Calculated properties

* Cd2Lu (P6/mmm, #191): RPBE (remark: not checked against measurements; the lattice has imaginary phonons at 295 K in one or more functionals) specific Sharvin conductance, (0001) plane 0.786 ×10¹⁵ S/m², specific Sharvin conductance, (10-10) plane 0.584 ×10¹⁵ S/m², specific Sharvin conductance, (11-20) plane 0.602 ×10¹⁵ S/m², specific Sharvin conductance, (10-11) plane 0.770 ×10¹⁵ S/m², orientation-averaged ballistic conductance per unit area 0.693 ×10¹⁵ S/m²
* nickeline (NiAs): PBEsol (remark: not checked against measurements; the lattice has imaginary phonons at 295 K in one or more functionals) specific Sharvin conductance, (0001) plane 1.03 ×10¹⁵ S/m², specific Sharvin conductance, (10-10) plane 0.920 ×10¹⁵ S/m², specific Sharvin conductance, (11-20) plane 0.941 ×10¹⁵ S/m², specific Sharvin conductance, (10-11) plane 0.932 ×10¹⁵ S/m², orientation-averaged ballistic conductance per unit area 0.937 ×10¹⁵ S/m²
* BaPtAs (P213), r2SCAN structure: PBEsol (remark: without dispersion, so weakly bound layers or chains may lie too far apart) specific Sharvin conductance, (001) plane 0.112 ×10¹⁵ S/m², specific Sharvin conductance, (110) plane 0.112 ×10¹⁵ S/m², specific Sharvin conductance, (111) plane 0.112 ×10¹⁵ S/m²
* La2B3Cl (P-6m2, #187), r2SCAN-optimized geometry: PBEsol specific Sharvin conductance, (0001) plane 0.204 ×10¹⁵ S/m², specific Sharvin conductance, (10-10) plane 0.167 ×10¹⁵ S/m², specific Sharvin conductance, (11-20) plane 0.167 ×10¹⁵ S/m², specific Sharvin conductance, (10-11) plane 0.193 ×10¹⁵ S/m²
* Hf2CuSb3 (P-4m2), r2SCAN structure: HSE06 specific Sharvin conductance, (001) plane 0.182 ×10¹⁵ S/m², specific Sharvin conductance, (100) plane 0.434 ×10¹⁵ S/m², specific Sharvin conductance, (110) plane 0.400 ×10¹⁵ S/m², specific Sharvin conductance, (101) plane 0.402 ×10¹⁵ S/m², specific Sharvin conductance, (111) plane 0.386 ×10¹⁵ S/m²
* In3Mg (Pm-3m, #221): HSE06 (remark: not checked against measurements) specific Sharvin conductance, (001) plane 0.789 ×10¹⁵ S/m², specific Sharvin conductance, (110) plane 0.802 ×10¹⁵ S/m², specific Sharvin conductance, (111) plane 0.785 ×10¹⁵ S/m², orientation-averaged ballistic conductance per unit area 0.794 ×10¹⁵ S/m²
* Co6MgGe6 (P6/mmm, #191), r2SCAN-optimized geometry: LAK specific Sharvin conductance, (0001) plane 0.804 ×10¹⁵ S/m², specific Sharvin conductance, (10-10) plane 0.191 ×10¹⁵ S/m², specific Sharvin conductance, (11-20) plane 0.195 ×10¹⁵ S/m², specific Sharvin conductance, (10-11) plane 0.447 ×10¹⁵ S/m²
* Mo2N (I41/amd, #141): LAK (remark: not checked against measurements; the lattice has imaginary phonons at 295 K in one or more functionals) specific Sharvin conductance, (001) plane 0.841 ×10¹⁵ S/m², specific Sharvin conductance, (100) plane 0.909 ×10¹⁵ S/m², specific Sharvin conductance, (110) plane 0.906 ×10¹⁵ S/m², specific Sharvin conductance, (101) plane 0.909 ×10¹⁵ S/m², specific Sharvin conductance, (111) plane 0.912 ×10¹⁵ S/m², orientation-averaged ballistic conductance per unit area 0.902 ×10¹⁵ S/m²
* Ru2Si (Pnma): LAK (remark: not checked against measurements) specific Sharvin conductance, (001) plane 0.541 ×10¹⁵ S/m², specific Sharvin conductance, (100) plane 0.491 ×10¹⁵ S/m², specific Sharvin conductance, (010) plane 0.761 ×10¹⁵ S/m², specific Sharvin conductance, (110) plane 0.656 ×10¹⁵ S/m², specific Sharvin conductance, (101) plane 0.539 ×10¹⁵ S/m², specific Sharvin conductance, (011) plane 0.705 ×10¹⁵ S/m²
* Ti3B4 (Immm, #71): r2SCAN (remark: not checked against measurements) specific Sharvin conductance, (001) plane 0.406 ×10¹⁵ S/m², specific Sharvin conductance, (100) plane 0.722 ×10¹⁵ S/m², specific Sharvin conductance, (010) plane 0.418 ×10¹⁵ S/m², specific Sharvin conductance, (110) plane 0.616 ×10¹⁵ S/m², specific Sharvin conductance, (101) plane 0.711 ×10¹⁵ S/m², specific Sharvin conductance, (011) plane 0.421 ×10¹⁵ S/m²
* AlZr3N (Cmcm, #63), r2SCAN-optimized geometry with lattice parameters a < c < b: r2SCAN+SOC specific Sharvin conductance, (001) plane 0.396 ×10¹⁵ S/m², specific Sharvin conductance, (100) plane 0.707 ×10¹⁵ S/m², specific Sharvin conductance, (010) plane 0.219 ×10¹⁵ S/m², specific Sharvin conductance, (110) plane 0.681 ×10¹⁵ S/m², specific Sharvin conductance, (101) plane 0.675 ×10¹⁵ S/m², specific Sharvin conductance, (011) plane 0.353 ×10¹⁵ S/m²
* hexagonal MoP: PBEsol (remark: not checked against measurements) specific Sharvin conductance, (0001) plane 0.761 ×10¹⁵ S/m², specific Sharvin conductance, (10-10) plane 0.619 ×10¹⁵ S/m², specific Sharvin conductance, (11-20) plane 0.627 ×10¹⁵ S/m², specific Sharvin conductance, (10-11) plane 0.707 ×10¹⁵ S/m², orientation-averaged ballistic conductance per unit area 0.683 ×10¹⁵ S/m²
* Hf2Cd (I4/mmm), r2SCAN structure: HSE06 specific Sharvin conductance, (001) plane 0.304 ×10¹⁵ S/m², specific Sharvin conductance, (100) plane 0.350 ×10¹⁵ S/m², specific Sharvin conductance, (110) plane 0.393 ×10¹⁵ S/m², specific Sharvin conductance, (101) plane 0.352 ×10¹⁵ S/m², specific Sharvin conductance, (111) plane 0.393 ×10¹⁵ S/m²
* Zn11Y3 (Immm, #71), relaxed using the r2SCAN functional, a the shortest axis and c the longest: r2SCAN+SOC specific Sharvin conductance, (111) plane 0.538 ×10¹⁵ S/m²
* SrCd2 (Imma), r2SCAN structure, axes a < b < c: PBEsol specific Sharvin conductance, (111) plane 0.390 ×10¹⁵ S/m²
* L21 InAg2Y, r2SCAN-optimized geometry: PBEsol specific Sharvin conductance, (001) plane 0.467 ×10¹⁵ S/m², specific Sharvin conductance, (110) plane 0.467 ×10¹⁵ S/m², specific Sharvin conductance, (111) plane 0.497 ×10¹⁵ S/m²
* Mo3Se4 (R-3, #148), r2SCAN-optimized geometry: r2SCAN specific Sharvin conductance, (0001) plane 0.0838 ×10¹⁵ S/m², specific Sharvin conductance, (10-10) plane 0.111 ×10¹⁵ S/m², specific Sharvin conductance, (11-20) plane 0.110 ×10¹⁵ S/m², specific Sharvin conductance, (10-11) plane 0.0992 ×10¹⁵ S/m²
* RhTi2 (I4/mmm, #139): HSE06 (remark: not checked against measurements) specific Sharvin conductance, (001) plane 0.367 ×10¹⁵ S/m², specific Sharvin conductance, (100) plane 0.569 ×10¹⁵ S/m², specific Sharvin conductance, (110) plane 0.493 ×10¹⁵ S/m², specific Sharvin conductance, (101) plane 0.549 ×10¹⁵ S/m², specific Sharvin conductance, (111) plane 0.495 ×10¹⁵ S/m², orientation-averaged ballistic conductance per unit area 0.480 ×10¹⁵ S/m²
* Al8Cu4Lu (I4/mmm, #139), r2SCAN-optimized geometry: LAK specific Sharvin conductance, (001) plane 0.466 ×10¹⁵ S/m², specific Sharvin conductance, (100) plane 0.414 ×10¹⁵ S/m², specific Sharvin conductance, (110) plane 0.438 ×10¹⁵ S/m², specific Sharvin conductance, (101) plane 0.447 ×10¹⁵ S/m², specific Sharvin conductance, (111) plane 0.439 ×10¹⁵ S/m²
* ZrAs2 (Pnma), r2SCAN structure, axes b < a < c: r2SCAN specific Sharvin conductance, (001) plane 0.0584 ×10¹⁵ S/m², specific Sharvin conductance, (100) plane 0.131 ×10¹⁵ S/m², specific Sharvin conductance, (010) plane 0.0992 ×10¹⁵ S/m², specific Sharvin conductance, (110) plane 0.112 ×10¹⁵ S/m², specific Sharvin conductance, (101) plane 0.113 ×10¹⁵ S/m², specific Sharvin conductance, (011) plane 0.0963 ×10¹⁵ S/m²
* In2Ca (P63/mmc, #194), r2SCAN-optimized geometry: LAK specific Sharvin conductance, (0001) plane 0.0670 ×10¹⁵ S/m², specific Sharvin conductance, (10-10) plane 0.111 ×10¹⁵ S/m², specific Sharvin conductance, (11-20) plane 0.112 ×10¹⁵ S/m², specific Sharvin conductance, (10-11) plane 0.104 ×10¹⁵ S/m²
* Ga12PdLu4 (Im-3m, #229), r2SCAN-optimized geometry: r2SCAN+SOC specific Sharvin conductance, (001) plane 0.243 ×10¹⁵ S/m², specific Sharvin conductance, (110) plane 0.243 ×10¹⁵ S/m², specific Sharvin conductance, (111) plane 0.249 ×10¹⁵ S/m²
* MnP-type PtGe (Pnma), r2SCAN structure, axes b < a < c: LAK specific Sharvin conductance, (111) plane 0.425 ×10¹⁵ S/m²
* Ga3Ti2 (P4/m, #83), r2SCAN-optimized geometry: LAK specific Sharvin conductance, (001) plane 0.393 ×10¹⁵ S/m², specific Sharvin conductance, (100) plane 0.499 ×10¹⁵ S/m², specific Sharvin conductance, (110) plane 0.500 ×10¹⁵ S/m², specific Sharvin conductance, (101) plane 0.450 ×10¹⁵ S/m², specific Sharvin conductance, (111) plane 0.464 ×10¹⁵ S/m²